Calculated properties

formula & space group & case & theory & remark & result \\
\hline
monoclinic Sc₃La₄LuSi₄ & #12 & ε_[001] = +0.5%, uniaxial & PET-OMAD-S (machine-learned potential) & - & volume 24.7 A^3/atom \\
WSSe & - & freestanding sheet, +1.5% equibiaxial in-plane strain & GGA-PBE & doubtful & E_vac − E_VBM 5.74 eV \\
tetragonal CaCs₂H₂Cl₂ & #123 & - & DFT-LDA & - & volume 27.8 A^3/atom \\
monoclinic ordered Zr₀.₂₅Ti₀.₇₅O₂ & #6 & - & GGA-PBEsol & - & lattice parameter a 6.039 angstrom; unit-cell parameter b 3.790 angstrom; lattice constant c 9.187 angstrom; theoretical density 2.865 g/cm3; average distance from each atom to its closest neighbor 1.857 angstrom; β angle of the conventional unit cell 90.81 degrees \\
trigonal BiRu₃Hf₃As₂ & #143 & (0001) plane strained biaxially by +3% & GGA-PBEsol & - & volume 17.5 A^3/atom \\
tetragonal MoTiN & #119 & (001) plane strained biaxially by -0.8% & r²SCAN & - & DOS within ~0.2 eV of E_F 0.442 states/eV per atom; strain energy 2.104 meV/atom; average in-plane stress (σ_xx + σ_yy)/2 (tensile > 0) -3.771 GPa \\
cubic ReCdSr₂O₆ & #225 & - & GGA-PBE & - & largest local spin magnetic moment μ_spin 0.748 μB \\
trigonal NbLiNaSe₂ & #156 & - & PBE+D3(BJ) & - & enthalpy of formation -0.70 eV atom⁻¹ \\
orthorhombic ZnCd₂Te₃ & #44 & - & GGA-PBEsol & without LO-TO splitting & highest phonon wavenumber at q = 0 (without LO–TO splitting) 178 cm⁻¹ \\
monoclinic VTi₂HfO₈ & #6 & ε_[100] = +2.4%, uniaxial & DFT-LDA & - & net spin moment 0.08 μB per atom \\
orthorhombic CoFeB & #69 & (100) plane strained biaxially by +0.8% & MACE-MPA-0 (machine-learned potential) & - & volume 9.0 A^3/atom \\
trigonal ordered In₀.₅Al₀.₅N & #156 & - & r²SCAN & - & volume 12.9 A^3/atom \\